Crystal & Symmetry & Case & Theory & Remark & log₁₀ c$_{v}$ for 50% Ar trapping at 100 °C (c$_{v}$ in vacancies per host atom) & log₁₀ c$_{v}$ for 50% Ar trapping at 400 °C (c$_{v}$ in vacancies per host atom) & log₁₀ c$_{v}$ for 50% Ar trapping at 800 °C (c$_{v}$ in vacancies per host atom) \\
\hline
Al1 Ir1 & Pm-3m & argon trapped by the aluminum vacancy & RPBE on rescaled r2SCAN geometries & not checked against measurements; the real crystal is probably full of vacancies, unlike this ideal one; the small cell strains the interstitial, raising its energy & -94.1 & -51.9 & -32.4 \\
PtAl2 & Fm-3m & Ar trapped at a vacancy of Al & PBEsol on rescaled r2SCAN geometries & not checked against measurements; the lowest interstitial has a host atom off its site, which may take a high barrier to reach; in the undisturbed crystal it would dissolve less, bind to vacancies much more strongly and perhaps move faster & -16.3 & -8.7 & -5.2 \\
Al1 Os1 & Pm-3m & argon trapped by the osmium vacancy & r²SCAN & not checked against measurements; the small cell strains the interstitial, raising its energy & -88.5 & -49.0 & -30.7 \\
wolfram & Im-3m & Ar–vacancy complex & PBEsol on rescaled r2SCAN geometries & not checked against measurements; the small cell strains the interstitial, raising its energy & -121.5 & -67.6 & -42.6 \\